Pt2Al, (100)-cut slab, about 11 Å thick, with Au for the outermost Pt by HLE17 → N(E) within ~0.2 eV of E_F 0.367 states/eV per atom